Compound; Symmetry; Method; Result
SrPd3AuIn; P-6m2; DFT (r2SCAN); states at the Fermi level 0.33 per eV per atom
BaPaMoO₆; P3̄1c; r2SCAN shifted to the HSE06 gap; "refractive index at 589 nm (across c) 2.05; refractive index at 589 nm (along c) 1.69"
Sc3Hf2ZrN6; C2/m; DFT (r2SCAN); "nearest neighbours (Hf–N) 2.24 Å; nearest neighbours (Sc–N) 2.25 Å; nearest neighbours (Zr–N) 2.27 Å"
Sc₆MnP₂; P6̄2m; DFT (r2SCAN); "permittivity at 633 nm (ε1) 0.19; permittivity at 633 nm (ε2) 14"